Computed values

trigonal LuAgZnP2 in P3m1
functional: HSE06@PBE
calculated band-gap energy: 1.02 eV

tetragonal Pb2HgH6 in I4/mmm
functional: PET-OMAD-S (machine-learned potential)
formation energy per atom: 0.43 eV atom⁻¹

tetragonal RbNaHI in P4mm, [001] axis strained uniaxially by -1%
functional: PBE
remark: without LO-TO splitting
ω_max(Γ): 754 cm-1

rhombohedral ordered Sn1.5Ge1.5N4 in R3
functional: PBE
remark: doubtful
m_h* (harmonic average over directions): 1.729 m₀

monoclinic Ta2MoVC4 in C2/m
functional: RPBE
remark: doubtful: it includes the strain energy of another functional's geometry
formation energy per atom: -0.40 eV atom⁻¹

tetragonal ordered Hf0.75Ti0.25N in I4/mmm, biaxial ε_∥ = -1.2%, (001) plane
functional: PBE
strain component in the direction normal to (001): 0.483 %

Ru2Si in P-62m
functional: PBEsol
mean density of states in a window of roughly ±0.2 eV centred on E_F: 0.730 states/eV per atom

Al3N2P in P3m1
functional: PET-OMat-S (machine-learned potential)
formation energy per atom: -0.89 eV atom⁻¹